DFT results

gaseous TaCl5(OH2), name: aquapentachlorotantalum | ωB97X-D3(BJ) | maximum bond angle θ(Cl-Ta-O) 178 deg
the reaction CH3NH2* → CH3NH* + H* on Si-terminated TaSi2(10-12) | r²SCAN+rVV10//rev-vdW-DF2 (remark: the same calculation in rev-vdW-DF2 missed its lab check) | forward activation barrier from the adsorbed reactant 0.96 eV | saddle-point energy with respect to the gaseous reactant -0.17 eV
pre-addition complex of MoO$_{2}$Cl$_{2}$ with N$_{2}$H$_{4}$ en route to MoO(NH$_{2}$NH)(OH)Cl$_{2}$ in the gas phase, in the singlet electronic state | r²SCAN-D4//ωB97X-D3(BJ) (remark: not checked against measurements) | enthalpy relative to the separated reactants at 298 K -87.5 kJ mol⁻¹
amorphous In-Ga-Zn oxide (In:Ga:Zn = 5:1:6), O atom (neighbours Zn at 1.91 Å (which has 4 O), In at 2.12 Å (6 O), In at 2.22 Å (6 O), In at 2.51 Å (6 O)), defect-free, quenched sample 3, rearranged to a lower form, 1 eV broadening, energy scale calibrated to ZnO's measured peak | r²SCAN with half a core hole (remark: such values missed their lab check; a learned potential made the glass) | O K-edge absorption onset at a cross section of 0.25 Mb 531.55 eV | O K-edge absorption centroid position in the 528–548 eV window 538.30 eV | E$_{peak}$ (O K-edge XAS, peak 1 of 4) 533.5 eV | hν at the 2nd of 4 O K-edge absorption maxima 537.3 eV | photon energy at the 3rd of 4 O K-edge absorption maxima 538.7 eV | energy of the 4th of 4 peaks in the oxygen K-edge X-ray absorption spectrum 544.7 eV
gaseous SeO(OH)⁺, singlet, cation of: hydroxooxoselenium | ωB97X-D3(BJ) | Hirshfeld charge on Se 0.97 e | Hirshfeld charge of the monatomic O ligand on the Se center -0.12 e | net Hirshfeld charge of the hydroxide ligand 0.15 e
bare TiN(100) slab, MoOF4 adsorbed on a full inhibitor layer of acetic acid (bound by AcOH → C2H3O2* + ½ H2; 5.6 per nm²), less one molecule per cell,, 1.78 nm² surface unit cell | r²SCAN+rVV10 | d(F_ads–Ti_surf), shortest 2.08 Å | precursor Mo height relative to the top of the undisturbed layer (highest heavy atom) -0.6 Å | net molecular charge in the adsorbed state (Bader partitioning) -0.87 e
borosilicate glass with four B to 15 Si (modelled as Si30B8O72), reaction B-O + HF → B-F + H-O of one molecule with one B-O bond, at one 1.38 Å bond picked for a low product, with the attacked B bonded to 3 O, and the leaving O to 2 B at an angle of 130° to the bond, at the transition state | r²SCAN+rVV10 (remark: the glass is a bond-switching model) | magnitude of the imaginary frequency with all other glass atoms fixed 937 cm-1 | separation between the B under attack and the departing O 1.54 Å | distance from the molecule-derived F to the attacked B site 1.69 Å | distance d(F–H) between the molecule's F and the H being transferred 1.17 Å | leaving O–transferred H separation 1.22 Å
amorphous TiO2 with 4.1 OH per nm², reaction O-H* + HfCl4 → O-HfCl3* + HCl at a full inhibitor layer of 3-hexyne (bound by hexyne + H* → C6H11*; 2.7 per nm²), less one molecule per cell,, 1.46 nm² cell, gas at 10 Pa | transition-state theory on rev-vdW-DF2//r²SCAN+rVV10 (remark: not checked against measurements; an unconfirmed saddle; one patch of a glass that a learned potential made; the separated products may be too high; with estimated vibrations) | common logarithm of the net per-site reaction rate in s⁻¹ at 150 °C, competition from other reactions ignored -0.3 | common logarithm of the net per-site reaction rate in s⁻¹ at 250 °C, competition from other reactions ignored 2.5 | common logarithm of the net per-site reaction rate in s⁻¹ at 350 °C, competition from other reactions ignored 3.9
t-phase HfO$_{2}$ (P42/nmc) with 6.25% Co (cation-site basis) and 3.12% compensating O vacancies (O-site basis), fully relaxed Hf$_{30}$Co$_{2}$O$_{62}$ supercell, one special quasi-random structure | r2SCAN (remark: the same calculation in r2SCAN+rVV10 missed its lab check; the tetragonal cell is distorted, and is tetragonal only on average) | relative energy (polar Pca2_1 phase = 0) 18.8 meV per formula unit
amorphous In-Ga-Zn-O (In:Ga:Zn = 4:1:1), O atom (bonded to 3 In; 3.66 Å from the defect) at an O vacancy (charge +2; the missing O was bonded to 4 In; nearest metals In at 2.2 Å, In at 2.2 Å, In at 2.7 Å, In at 3.4 Å and In at 3.7 Å) | HSE06 on r²SCAN geometries (remark: such values missed their lab check; a learned potential made the glass; includes a lasting rearrangement of the glass) | ¹⁷O quadrupole coupling C_Q (eQV_zz/h) 4.63 MHz
the reaction CH2C(O)CHNCH2O* + O* → CH2C(O)CHNCHO* + OH* on Cu(111) | rev-vdW-DF2 (remark: not checked against measurements) | Δ$_{r}$E for separately adsorbed species -0.60 eV
monoclinic Ga$_{2}$O$_{3}$, Be substituting for Ga, lowest formation energy configuration for each q | HSE06 (remark: not checked against measurements) | relaxation volume in charge state 0 -6.3 Å³
low-density non-crystalline InGaZnO$_{4}$ (mass density 4.75 g/cm³), O atom (neighbours Ga at 1.85 Å (which has 4 O), Zn at 1.96 Å (4 O), In at 2.04 Å (5 O)), quenched, defect-free, sample ID 4 | r²SCAN ΔSCF (remark: not checked against measurements; a learned potential made the glass) | O 1s XPS binding energy shift vs. the mean over O atoms in the defect-free film -0.46 eV
thermal ABC-type ALD of Al$_{3}$Sc (A = ScI$_{3}$, B = Al(CH$_{3}$)$_{2}$Cl, C = H$_{2}$) on Al/Sc-terminated Al$_{3}$Sc(111), doses: 10 Pa for 2 s then 100 Pa for 10 s then 100 Pa for 10 s, with 5 s purges | a mean-field microkinetic model on RPBE//rev-vdW-DF2 (worse than guessing on published processes) (remark: this model missed its lab check; saturation is unsure, as dense layers rebuild the surface; growth, off the film's composition, with solid C favoured; the co-reactant alone keeps depositing its own metal) | net growth per cycle of aluminum at a deposition temperature of 300 °C 1.2 atoms/nm² | net growth per cycle of scandium at a deposition temperature of 300 °C 0.17 atoms/nm²
aqueous-phase reaction between H$_{2}$O$_{2}$ and Ga(OH)$_{2}$(PH$_{2}$)(H$_{2}$O) forming H$_{2}$O and Ga(OH)$_{2}$(OPH$_{2}$)(H$_{2}$O), pure water as a continuum only, non-dissociated solutes at 1 mol/L | LC-ωPBE-D3(BJ)/SMD//B3LYP-D4 (remark: checked against only a few measurements) | free-energy change ΔG from reactants to products at 25 °C -336.5 kJ mol⁻¹
amorphous In-Zn-O with In:Zn = 2:1, In atom (bonded to 6 O; 3.22 Å from the defect) at interstitial H (charge -1; as H on metal; nearest metals Zn at 1.7 Å, In at 2.0 Å, Zn at 2.7 Å, In at 2.8 Å and In at 3.2 Å) | r2SCAN (remark: such values missed their lab check, which had only other elements; a learned potential made the glass; usually not the lowest form at this charge) | ¹¹⁵In quadrupolar coupling constant C_Q -215 MHz | asymmetry η$_{Q}$ of the quadrupole coupling tensor 0.25
amorphous In-Zn-O with In:Zn = 1:5, In atom (bonded to 5 O; 2.66 Å from the defect) at an O vacancy holding two H (charge +2; as one H on metal and a hydroxyl; the missing O was bonded to 3 In; nearest metals In at 2.1 Å, In at 2.2 Å, In at 2.9 Å, Zn at 3.5 Å and In at 3.6 Å) | r2SCAN (remark: not checked against measurements; a learned potential made the glass; without the cell's charged background, about 0.2 eV higher per unit of positive charge; with the core hole its sign may differ) | initial-state In 1s core-level binding energy shift relative to the In average in the defect-free film 0.12 eV | In 1s binding energy shift in the initial-state approximation, relative to the same atom without the defect 0.25 eV
gas-phase reaction [AlH2(OiPr)]2 → 2 AlH2(OiPr) | a collision-limit estimate on CCSD(T)//PBE0-D3(BJ) (remark: not checked against measurements) | log10 k$_{∞}$ (s⁻¹), upper bound, 200 °C -7.4 | log10 k$_{∞}$ (s⁻¹), upper bound, 300 °C -2.5 | log10 k$_{∞}$ (s⁻¹), upper bound, 400 °C 0.9
an extra Ta atom in amorphous Ta50N32O18, relaxed from the largest voids, mean over sites | r2SCAN (remark: a learned potential made the glass) | q$_{Bader}$(Ta) at the lowest-barrier saddle point 2.09 e | Bader atomic volume of Ta at the saddle point of the lowest-barrier jump 13.1 Å³ | magnetic moment of Ta at the easiest hop's saddle 0.0 μ_B | closest-atom distance from Ta at the transition state of the lowest-barrier diffusion hop 1.94 Å
amorphous In-Ga-Zn oxide (In:Ga:Zn = 1:4:1), O atom (bonded to 2 Ga and 1 Zn; to 1 In, 1 Ga and 2 Zn without the defect; 3.60 Å from the defect) at an O vacancy (charge 0; the missing O was bonded to 1 In and 2 Ga; nearest metals In at 1.1 Å, Ga at 1.5 Å, Ga at 3.2 Å, Ga at 3.3 Å and Ga at 3.4 Å) | LAK on r²SCAN geometries (remark: such values missed their lab check; a learned potential made the glass; includes a lasting rearrangement of the glass; the sign means little, as η is near 1) | ¹⁷O quadrupole coupling C_Q (eQV_zz/h) -5.39 MHz
amorphous In-Ga-Zn-O (In:Ga:Zn = 1:3:2), In atom (bonded to 6 O at 2.16 to 2.30 Å), quenched, defect-free, sample ID 1 | LAK on r²SCAN geometries (remark: such values missed their lab check, which had only other elements; a learned potential made the glass) | ¹¹⁵In quadrupolar coupling constant C_Q 120 MHz
Ni substituting for Si at the coincidence interface of Si-terminated NiSi2(111) with Si-terminated 3C-SiC(111), substituting on the most compressed Si site, one antisite atom per 1.13 nm², matched at 9:13 surface cells, rotated by 13.9°, SiC strained by 2.9% and 2.9% | r2SCAN (remark: not checked against measurements; an idealized interface, with no sites tried inside the SiC) | bulk-to-segregation-site energy difference for the solute, substitutional in bulk NiSi$_{2}$ as reference (negative = exothermic segregation) 1.04 eV
SiO$_{2}$(101) (α-cristobalite, 4.9 single silanols per nm² as prepared) after adsorption of HCl to a coverage of 1.2 per nm², surface unit cell of 1.63 nm² | HSE06//r²SCAN+rVV10 | HOMO level of the slab relative to vacuum -7.99 eV | lowest empty electronic level of the slab, measured from vacuum -1.61 eV
bcc Mo(110) metal-to-metal contact with an interfacial layer of melt-quenched TaN, ca. 15 Å thick, average of 3 small cells, bottom to top, close-packed directions parallel | r²SCAN + Landauer transport (remark: this method missed its lab check on sharp joins of pure metals; a learned potential made the glass) | resistance-area product 5.79 fΩ m²
gaseous RuH2Cl⁺, quintet, rearranged, cation of: chlorodihydridoruthenium | ωB97X-D3(BJ) (remark: a ground state's spin is unsure) | Hirshfeld charge on Ru 0.83 e | q$_{Hirshfeld}$ per H atom 0.09 e | Hirshfeld charge on Cl -0.01 e | Hirshfeld spin population on the Ru atom 3.44 | Hirshfeld spin density on each hydrogen atom 0.03 | Hirshfeld spin population on the Cl atom 0.50
amorphous In-Ga-Zn-O (In:Ga:Zn = 1:2:1), In atom (with a share of the trapped electrons; neighbours O at 2.14, 2.17, 2.28, 2.37 and 2.40 Å; nearest metal In at 2.81 Å; 2.97 Å from the defect) at interstitial H (charge -1; as a hydroxyl; nearest metals Zn at 2.3 Å, Zn at 2.4 Å, Ga at 2.5 Å, In at 2.7 Å and In at 3.0 Å) | HSE06 on r²SCAN geometries (remark: such values missed their lab check, which had only other elements; a learned potential made the glass; metals trap two of the electrons, and in HSE06 such forms are almost never as stable as charge +1) | ¹¹⁵In quadrupolar coupling constant C_Q -277 MHz | asymmetry η$_{Q}$ of the quadrupole coupling tensor 0.70
NiSi [Pnma], N atoms randomly occupying interstitial sites, c = 12.0/100 per lattice site | PBEsol (remark: a cell changed shape, which a film might not allow) | root mean square deviation (RMSD) of atomic positions from the lattice sites 0.22 Å | largest principal strain against the perfect crystal at equal volume (in any cell, uncertain by up to 2 points) 8.9 % | average number of Si neighbors per interstitial atom 2 | average number of Ni neighbors per interstitial atom 3
clean Ru(0001) surface, reaction AlMe3 → AlMe2* + Me* (AlMe3 = trimethylaluminium) at a full inhibitor layer of aniline (bound by aniline → C6H6N* + ½ H2; 1.9 per nm²), less one molecule per cell,, 1.57 nm² surface unit cell | optB88-vdW//r²SCAN+rVV10 (remark: not checked against measurements; other bonds change too) | energy of the transition state with respect to the separated reactants -2.06 eV | energy change of reaction from isolated reactants to adsorbed products -2.25 eV
Si$_{0.5}$Ge$_{0.5}$(100)-(2×1) with its dimer atoms each bearing one H, etch step Cl2(g) → Cl (on a further Si) + Cl (on a further Si), with the surface's Ge-Si and Ge-Si parted (the first reaction of Cl2 near the Ge-Ge back bond of (*Ge)2(*SiH)GeH), surface unit cell of 1.22 nm² | rev-vdW-DF2//r²SCAN+rVV10 (remark: not checked against measurements; one random arrangement of the alloy) | adsorption energy of the reactant in the initial state, negative when bound -0.33 eV
rutile TiO2 with 1 Ge for Ti in 8 formula units, (101) film clamped to the lattice of IrO2, space group P-1, the ideal rutile cell's axes | PBEsol (remark: not checked against measurements) | a-axis length 4.627 Å | b 4.472 Å | c lattice parameter 2.944 Å | V$_{cell}$/Z 30.46 Å³ | largest absolute difference between a cell angle and 90° 0.3 deg
ligand-exchange pathway from RhCl(PF3)2 + Zn(C2H5)2 to Rh(C2H5)(PF3)2 + Zn(C2H5)Cl in the gas phase | ωB97M-V//ωB97X-D3(BJ) | Eckart κ(T) for the highest transition state at T = 100 °C 1 | Eckart κ(T) for the highest transition state at T = 200 °C 1 | Eckart κ(T) for the highest transition state at T = 300 °C 1 | Eckart κ(T) for the highest transition state at T = 400 °C 1
amorphous In-Zn-O with In:Zn = 1:3, O atom (bonded to 2 In and 2 Zn at 2.04 to 2.21 Å), quenched, defect-free, sample ID 2 | LAK on r²SCAN geometries (remark: such values missed their lab check; a learned potential made the glass; the sign means little, as η is near 1) | ¹⁷O quadrupole coupling C_Q (eQV_zz/h) -2.66 MHz